First-principles data

The band of the O-H stretch of OH bonded to Ru and Si (one mode per cell) at the reacting site before the step O-Ru(EtCp)* + N2H4 → O-Ru(NHNH2)* + EtCpH (earlier: Ru(EtCp)(dmpd) binds at O-H and loses dmpd as Hdmpd; dmpd = 2,4-dimethylpentadienyl) on hydroxylated (101) face of α-cristobalite SiO2 with 4.9 OH nm⁻² present as single silanols (1.6 nm² surface cell) was studied in rev-vdW-DF2 (remark: not checked against measurements), where its IR intensity per cell from the dynamic dipole normal to the surface equals 5.9 km/mol.

Within PBEsol, the band of the C-C stretch of CH bonded to C and Si (one mode per cell) at the reacting site after the step C2H2(g) → C2H2* (at the two atoms of one dimer (bare Si and bare Si)) on Si(001)-2×1 with all other surface sites capped by H (2.4 nm² surface cell) (remark: not checked against measurements; the product may have lower forms) is found to have an IR intensity per cell from the dynamic dipole normal to the surface of 0.1 km/mol.

The band of the N-H stretch of hydrogen-bonded NH bonded to two Si (the higher in wavenumber of 2 such; one mode per cell) at the reacting site after the step N-H* + SiCl4 → N-SiCl3* + HCl on (0001) surface of β-Si3N4 bearing 6.0 NH2 and 6.0 NH per square nanometer (1.5 nm² surface cell) was studied in rev-vdW-DF2 (remark: not checked against measurements; the product may have lower forms), where its IR intensity per cell from the dynamic dipole normal to the surface equals 19 km/mol.